Calculated properties

According to DFT-r2SCAN, Ca4NiPd3Zn2 in C2 has a volumetric mass density of 5.379 g/cm^3, an average nearest-neighbor distance of 2.700 Å, a cell length a of 9.669 Å, a lattice parameter b of 5.638 Å, a unit-cell edge length c of 8.411 Å and a lattice angle β of the conventional cell of 115.7 °.
At the MACE-MPA-0 (machine-learned potential) level, ordered CdSe0.2Te0.8 in I-4m2 shows a stiffness matrix element C44 of 17.64 GPa, a Hill-averaged Poisson ratio of 0.343, a polycrystalline P-wave velocity of 3.041 km s⁻¹, a polycrystalline transverse sound velocity of 1.488 km s⁻¹ and a θ_D from elastic constants of 151.5 K.